1. a-InGaZnO4 (low density, 5.53 g/cc), O atom (bonded to 1 In, 1 Ga and 2 Zn; 2.87 Å from the defect) at interstitial H (charge -1; as a hydroxyl; nearest metals Zn at 2.3 Å, Zn at 2.4 Å, Ga at 3.0 Å, In at 3.0 Å and Zn at 3.0 Å): r²SCAN (remark: such values missed their lab check; a learned potential made the glass; metals trap two of the electrons, and in HSE06 such forms are almost never as stable as charge +1; includes a lasting rearrangement of the glass) quadrupole coupling C_Q of ¹⁷O -1.56 MHz, field-gradient asymmetry η 0.78